Calculated properties

[r²SCAN+rVV10] Cu(O2)F2 [C2/m]: hole mass within layers = 8.3 m_e, hole density of states mass = 11 m_e, effective density of valence states at 300 K = 9.7e+20 per cm³, distance to the next valence band of its spin = 0.10 eV, distance to the valence top of the other spin = 0.02 eV